| Crystal | Symmetry | measured | Theory | Result |
|---|---|---|---|---|
| Ga4P3Bi | I-42m | - | HSE | calculated smallest direct gap 1.293 eV; median energy of the optical transitions 4.575 eV |
| H4SnNCl3 | R3 | - | r2SCAN+rVV10 | bulk modulus 14 GPa |
| Li2YAsO4 | P2/m | - | HSE06+BSE | reflectance at 589 nm 18.13 %; refractive index at 589 nm 2.483 |
| WP | P63/mmc | WP (B31, Pnma): band gap = 0 eV (a metal, no gap) | HSEsol | calculated band gap 0.00 eV |